chromium(II) orthosilicate (space group Fddd), uniaxial strain ∥ [001]: -3% by LDA → largest spin moment on one atom 3.320 μB